La4V3SiO16 [#1] | r2SCAN+U | average volume per atom: 13.8 Å3/atom
CdBe2S3 [#36], point defect P_S | the study of a defect (r2SCAN+rVV10, against HSE06's band edges, with one trapped carrier's self-interaction removed) | formation energy of the defect with the Fermi level at mid-gap, under growth conditions that favour it: 0.78 eV